First-principles data

compound & case & functional & remark & shortest bond from adsorbate Ru to surface Ru [Å] & shortest bond from adsorbate C to surface Ru [Å] & shortest bond from adsorbate O to surface Ru [Å] & longest C-C bond length within the adsorbate [Å] & longest Ru-O bond length within the adsorbate [Å] & longest C-O bond length within the adsorbate [Å] \\
\hline
Ru(acac)2(CO)2 adsorbed on Ru(10-15) & acac: acetylacetonate & rev-vdW-DF2 & some starts fell apart, so it may be short-lived & 3.06 & 2.03 & 2.08 & 1.51 & 2.30 & 1.37 \\